Calculated properties

Crystal & Space group & Functional & Remark & ΔE$_{f}$ [eV/atom] \\
\hline
SrAgAsO$_{4}$ & Cmcm & MS-B86bl & doubtful: it includes the strain energy of another functional's geometry & -1.52 \\